formula	system	theory	remark	gain in integrated IR intensity per cell, taken as that of one line of matching height [km/mol]
hydroxylated α-cristobalite SiO₂(101) (single silanols, 4.9 OH/nm²)	gain peak (mostly the antisymmetric N-C stretch of CH3 bonded to N) in the infrared difference spectrum (after less before, reacting groups only, field normal to the surface, 20 cm-1 line width) of the step Hf-O-H* + Zr(NMe2)4 → Hf-O-Zr(NMe2)3* + HNMe2 (earlier: HfCl4 binds at O-H and loses Cl as HCl, then H2O replaces the grafted group's Cl with OH, releasing HCl (three times)), 1.6 nm² cell	r2SCAN+rVV10	not checked against measurements; the product may have lower forms	16